Simulation summary

a mean-field microkinetic model on rev-vdW-DF2 (worse than guessing on published processes) run on thermal ALD of Cu on Cu(111) from [CuI]3, then AlH3(N(CH3)3), doses: 10 Pa for 2 s then 100 Pa for 10 s, with 5 s purges (remark: this model missed its lab check; growth may be false or begin too cold, as the functionals may put it too far downhill; by-products leave only because the model's crowding weakens their binding; unlimited, CVD-like growth from an endless supply of gas, off the film's composition; the co-reactant alone keeps depositing its own metal) finished: net Cu growth per cycle (200 °C) = 92 atoms/nm², net Cu growth per cycle (300 °C) = 92 atoms/nm², net Cu growth per cycle (400 °C) = 93 atoms/nm²